gas-phase dissociative electron attachment e⁻ + SnMe(OMe)3 → SnMe(OMe)2⁻ + OCH3 by ωB97M-V//ωB97X-D3(BJ) (remark: not checked against measurements) → 0 K thermochemical threshold energy 0.80 eV
gaseous MoH(SiH3)Cl4 by ωB97X-D3(BJ) (remark: a species has a lower, rearranged form) → permanent electric dipole moment (μ) 1.03 D
F occupying the oxygen site in underdense a-InGaZnO4 (ρ = 5.53 g cm⁻³), where the host O had bonds of 1.85 Å to Ga and 1.87 and 1.97 Å to Zn, Fermi level at the bottom of the conduction band, with respect to 1/2 F2 and 1/2 O2 by DD-PBE0 (remark: a learned potential made the glass; not checked against measurements; one site in one model) → E_f (q = +1) -0.96 eV
free pair of neutral nitrogen and mercury atoms, lowest state found, E(AB) − E(A) − E(B) by scalar-relativistic ωB97M-V (remark: not checked against measurements) → interaction energy at a separation of 1.8 Å 1.511 eV, interaction energy at a separation of 2 Å 0.560 eV, interaction energy at a separation of 2.2 Å 0.232 eV, interaction energy at a separation of 2.4 Å 0.107 eV
silicon dangling bond back-bonded to three silicon atoms near the interface of HfSiO4 with Si(001), 0.6 Å into the Si from interface 1, the upper (001) face of Si against HfSiO4, total charge 0, reaction: Si• + HF → Si-F + H by HISS (remark: one path at one site in one model; the released atom ends up bonded, not free; more than one step, with one saddle converged; not checked against measurements) → ΔE‡ (forward) 1.31 eV, reverse barrier 0.55 eV
Al(C2H4NO2)(H2O)4²⁺ (aq), octahedral, singlet, ligand bound by 1 O on N and 1 carbonyl O, protonated at amide N; ligand, in any protonation state: acetohydroxamate by B3LYP-D4/C-PCM with no outer waters → bond length from Al to the ligand's O on N 1.851 Å, bond length from Al to the ligand's carbonyl O 1.888 Å, shortest Al–OH2 bond length 1.908 Å, maximum Al–O distance to coordinated water 1.948 Å
dehydrated amorphous SiO2 with 1.4 free OH groups per nm² and strained, exposed Si atoms, reaction B2H6 → B2H5* + H* (in which further bonds part too, opening one of the surface's Si-O bonds), 1.45 nm² surface unit cell by r²SCAN+rVV10 (remark: this method missed its lab check on barriers; one patch of a glass that a learned potential made; the slab has a lower form) → activation energy from the adsorbed state 0.56 eV, transition-state energy relative to the separated reactants 0.17 eV
aqueous Sc(OH)2(H2O)-OSc(OH)2(H2O) + F⁻ reaction (Sc–O cleavage, Sc2O3 cluster model), 3 additional explicit H₂O, etchant at 1 mol L⁻¹, path starting with binding of the new group at the metal center by ωB97M-V/C-PCM//B3LYP-D4 (remark: this method missed its lab check; the metal has fewer neighbors than in many solids, so may react far more easily than its film; the metal may hold too few waters; ωB97M-V's barriers on metals are below measured ones; forms with a further bridge, which can be much lower, were left out) → largest free energy barrier at 25 °C measured from the reactants or any preceding minimum 54.1 kJ/mol, decadic logarithm of the Eyring–Polanyi rate per bond in s⁻¹ at 25 °C with etchant at 1 mol dm⁻³ 3.3